Simulation summary

bare Cu(100), surface Cu atom (bonded to 8 Cu, and to N of the adsorbate; 0.3 Å above the adsorbate-free surface's top heavy atom) beside intact adsorbed HfCp(NMe2)3, coverage 0.99 per nm² | PBEsol ΔSCF on r²SCAN+rVV10 geometries (remark: its lab check passed, but had no case like this) | BE(Cu 2p3/2) relative to the Fermi edge with single-line experimental calibration 932.57 eV | Cu 2p3/2 relative binding energy (substrate line set to zero) -0.24 eV